rVV10 gives a neutral Br vacancy in tetragonal BiOBr (space group P4/nmm) (24-atom cell) (remark: doubtful: the moment doesn't fit the electron count, so bands are partly filled on this k-mesh) a net spin moment of the cell of 0.629 μB and a largest spin moment on one atom of 0.018 μB.